Simulation summary

| compound | symmetry | system | method | surface energy [J/m²] |
|---|---|---|---|---|
| Mn3(PO4)2 | P2_1/c | (10-4) face | r2SCAN+U | 0.6 |
| Sc2Os | Pnma | (201) face | r2SCAN | 1.3 |